Calculated properties

When the reaction Zr(tfac)3* + F* + Htfac(g) → Zr(tfac)4* + HF(g) (tfac = trifluoroacetylacetonate) at a top Zr atom (originally bonded to 6 F; already out on the surface, 6.4 Å from its lattice site) on m-ZrO2(-111) fluorinated to 18.0 F per nm² (in a rebuilt form of the surface, 1.33 nm² cell) is calculated with r2SCAN+rVV10 (remark: not checked against measurements; a state may be metastable; crowded by its periodic images; includes a rearrangement of the surface; the surface has many rebuilt forms, and lower ones may exist; the surface is metastable, as it has a lower form), the reaction energy for uptake of the ligand is 0.33 eV.
When the reaction Ga(NH2)2* + F* + NH3(g) → Ga(NH2)3* + HF(g) at a top Ga atom (originally bonded to 5 F) on 5-coordinated surface site of GaF3 (01-12) (2.01 nm² cell) is calculated with RPBE//r2SCAN+rVV10 (remark: not checked against measurements; a state may be metastable), the reaction energy for uptake of the ligand is 0.53 eV.
When the reaction Hf(acac)2* + F* + Sn(acac)2(g) → Hf(acac)3* + SnF(acac)(g) at a top Hf atom (originally bonded to 6 F) on HfF4 (-111) surface (1.78 nm² cell) is calculated with RPBE//r2SCAN+rVV10 (remark: not checked against measurements; a state may be metastable), the reaction energy for uptake of the ligand is 1.71 eV.